DFT results

[hybrid DFT (HSE06)] GaN, As(N)–Fe(Ga) pair, charge -1, spin 2, about C1 symmetry, nucleus: Ga with 4 N at 1.90 to 1.96 Å, 3.23 Å from the atom with the most spin (remark: the isotropic part lacks core polarization): ⁶⁹Ga isotropic hyperfine coupling = 11.9 MHz, b(⁶⁹Ga) (axial hf term, A∥ = a + 2b) = 0.80 MHz
[DD-PBE0 on HSE06 geometries] monoclinic Ga2O3, C(O)–C(O) pair, charge +1, spin 1/2, on the O site with 3 Ga at a mean 1.91 Å and the O site with 3 Ga at a mean 1.91 Å, about Ci symmetry, nucleus: Ga with 5 O at 1.94 to 2.11 Å and 1 C at 2.13 Å, 2.13 Å from the atom with the most spin, mean of 2 alike (remark: the isotropic part lacks core polarization): ⁶⁹Ga isotropic hyperfine coupling = 594 MHz, b(⁶⁹Ga) (axial hf term, A∥ = a + 2b) = 25.7 MHz
[hybrid DFT (HSE06)] AsGa, point defect Au(Ga), charge +1, spin 3/2, about C3v symmetry, nucleus: Ga with 4 As at 2.45 to 2.47 Å, 4.04 Å from the atom with the most spin, mean of 3 alike (remark: the ground state is unsure; the isotropic part lacks core polarization): ⁶⁹Ga isotropic hyperfine coupling = -9.38 MHz, b(⁶⁹Ga) (axial hf term, A∥ = a + 2b) = 1.95 MHz